First-principles data

At the r2SCAN level, the (010) surface of orthorhombic Sc2TaN3 (scandium tantalum nitride) (space group No. 62) shows a workfunction of 2.10 eV.
According to PBEsol, the (203) surface of orthorhombic TaV3C (tantalum vanadium carbide) (space group No. 62) has a workfunction of 4.14 eV.
According to r2SCAN, the (110) surface of monoclinic Ca2Pd2Sb (calcium palladium antimonide) (space group No. 15) has a workfunction of 2.34 eV.
At the r2SCAN level, the (010) surface of Sr2Ni9Ge (space group Cmmm) shows a workfunction of 2.67 eV.